Calculated properties

ωB97M-V/C-PCM//B3LYP-D4 gives the aqueous cleavage of the Si-N bond of Si(NH2)2-NH in the ring Si(NH2)2NH(SiH2NH)3 (a cluster model of silicon nitride) by water (3 further explicit waters, in pure water, associative path) (remark: this method missed its lab check) a ΔG(isolated reactants → Si–N cleavage TS4) at 25 °C of 44.2 kJ mol⁻¹ and a Gibbs free energy change from the separated reactants to the product complex at 25 °C of -20.7 kJ mol⁻¹.
LC-ωPBE-D3(BJ)/SMD//B3LYP-D4 gives the rupture of the Si–N linkage of SiF3–NHSi(NH2)3 (a molecular model of silicon nitride) by HF and H3O⁺ acting together in water (3 further explicit waters, etchant at 1 mol/L, its parts already together, associative path) (remark: this method missed its lab check; in ωB97M-V/SMD it lies below a neighboring minimum, so is no barrier from that side) a relative Gibbs energy of TS4 (hydrogen transfer, 25 °C, separated reactants taken as zero) of -94.3 kJ mol⁻¹.
r2SCAN-D4/SMD//B3LYP-D4 gives OH⁻(aq) cleavage of the Si-B linkage in SiF3-BH3⁻, a cluster representing boron-doped silicon (3 further explicit waters, etchant at 1 mol/L, associative path) (remark: this method missed its lab check; in ωB97M-V/SMD it lies below a neighboring minimum, so is no barrier from that side; continuum solvation is poor at so high a charge) a ΔG(isolated reactants → Si–B cleavage TS4) at 25 °C of -4.2 kJ mol⁻¹.
ωB97M-V/SMD//B3LYP-D4 predicts that the aqueous cleavage of the Si-O bond of Si(OH)2F-OH by water (3 further explicit waters, in pure water, associative path) (remark: this method missed its lab check) has a ΔG(isolated reactants → Si–O cleavage TS4) at 25 °C of 32.6 kJ mol⁻¹ and a Gibbs free energy change from the separated reactants to the product complex at 25 °C of 5.9 kJ mol⁻¹.
DLPNO-CCSD(T)/CBS//B3LYP-D4 plus ωB97M-V/SMD solvation predicts that Ge–N bond cleavage in GeF3-NH2 (a cluster model of an oxidized germanium nitride surface) by HF in aqueous solution (3 further explicit waters, etchant at 1 mol/L, associative path) (remark: this method missed its lab check) has a free energy of transition state TS4 relative to the separated reactants, Ge-N cleavage and transfer of 3 H, 25 °C of 17.2 kJ mol⁻¹ and a Gibbs free energy change from the separated reactants to the product complex at 25 °C of -74.4 kJ mol⁻¹.
LC-ωPBE-D3(BJ)/SMD//B3LYP-D4 predicts that the aqueous etch step in which OH⁻ breaks the Si-O bond of the Ga-silicate cluster SiF3-OGa(OH)2(H2O) (3 further explicit waters, etchant at 1 mol/L, associative path) (remark: this method missed its lab check; the vibrations don't confirm a saddle; includes the metal's uptake of water; the metal may hold too few waters; forms with a further bridge, which can be much lower, were left out) has a relative Gibbs free energy of transition state 4 at 25 °C (Si–O bond cleavage and H transfer, separated reactants = 0) of -31.7 kJ mol⁻¹.
ωB97M-V/SMD//B3LYP-D4 gives the H2SO4-facilitated splitting of the Si–N linkage of Si(NH2)3-N(SiH3)2 (a molecular model of silicon nitride) by water in aqueous media (3 further explicit waters, etchant at 1 mol/L, its parts already together, associative path) (remark: this method missed its lab check) a ΔG(isolated reactants → Si–N cleavage TS4) at 25 °C of -39.9 kJ mol⁻¹.
r2SCAN-D4/SMD//B3LYP-D4 gives the wet-etch step in which aqueous F⁻ together with NH4⁺ breaks the Si-N bond of Si(CH3)(NH2)2-NHSiH3 (cluster model for SiCN) (3 further explicit waters, etchant at 1 mol/L, its parts already together, associative path) (remark: this method missed its lab check) a ΔG(isolated reactants → Si–N cleavage TS4) at 25 °C of 28.8 kJ mol⁻¹ and a Gibbs free energy change from the separated reactants to the product complex at 25 °C of -35.6 kJ mol⁻¹.
r2SCAN-D4/SMD//B3LYP-D4 predicts that the aqueous cleavage of the Si-N bond of Si(CH3)(NH2)2-NHSiH3 (a cluster model of SiCN) by HF with H3PO4 (3 further explicit waters, etchant at 1 mol/L, its parts already together, associative path) (remark: this method missed its lab check) has a ΔG(isolated reactants → Si–N cleavage TS4) at 25 °C of -73.0 kJ mol⁻¹ and a Gibbs free energy change from the separated reactants to the product complex at 25 °C of -127.5 kJ mol⁻¹.
PBE0-D3(BJ)/SMD//B3LYP-D4 gives the combined attack of HF and H3O⁺ on a SiF3-OSi(OH)F2 cluster representing SiO2 with Si–O bond rupture in aqueous medium (3 further explicit waters, etchant at 1 mol/L, its parts already together, associative path) (remark: this method missed its lab check) a ΔG(isolated reactants → Si–O cleavage TS4) at 25 °C of 42.5 kJ mol⁻¹.
LC-ωPBE-D3(BJ)/SMD//B3LYP-D4 gives the aqueous cleavage of the Si-N bond of SiF2-NH in the ring SiF2NH(SiH2NH) (a cluster model of silicon nitride) by H3PO4 (3 further explicit waters, etchant at 1 mol/L, associative path) (remark: this method missed its lab check) a ΔG‡ of TS4 measured from the separated reactants (Si–O bond-forming step, 25 °C) of -23.7 kJ mol⁻¹, a free energy of the adduct INT4 relative to the isolated reactants at 25 °C of -102.8 kJ mol⁻¹, a relative Gibbs energy of transition state 5 (Si–N scission, 25 °C, separated reactants = 0) of -87.3 kJ mol⁻¹ and a Gibbs free energy change from the separated reactants to the product complex at 25 °C of -92.9 kJ mol⁻¹.
ωB97M-V/SMD//B3LYP-D4 predicts that the reaction SiF3-Si(OH)3 + HF2⁻ (Si-Si cleavage, aqueous, Si cluster model) (3 further explicit waters, etchant at 1 mol/L, associative path) (remark: this method missed its lab check) has a ΔG(isolated reactants → TS4 with 2 H transfers) at 25 °C of 24.6 kJ mol⁻¹ and a Gibbs free energy change from the separated reactants to the product complex at 25 °C of -190.8 kJ mol⁻¹.
ωB97M-V/C-PCM//B3LYP-D4 predicts that Si–N bond cleavage by aqueous H2F3⁻ in the silicon nitride cluster model Si(NHSiH3)(NH2)2-NHSiH3 (3 further explicit waters, etchant at 1 mol/L, associative path) (remark: this method missed its lab check; in ωB97M-V/SMD it lies below a neighboring minimum, so is no barrier from that side) has a relative Gibbs energy of TS4 (hydrogen transfer, 25 °C, separated reactants taken as zero) of -20.6 kJ mol⁻¹.
ωB97M-V/C-PCM//B3LYP-D4 predicts that the aqueous cleavage of the Si-N bond of Si(SiH3)2(NH2)-NHSiH3 (a cluster model of silicon-rich nitride) by water (helped by H3PO4) (3 further explicit waters, etchant at 1 mol/L, associative path) (remark: this method missed its lab check; in ωB97M-V/SMD it lies below a neighboring minimum, so is no barrier from that side) has a relative Gibbs energy of TS4 (hydrogen transfer, 25 °C, separated reactants taken as zero) of 7.5 kJ mol⁻¹.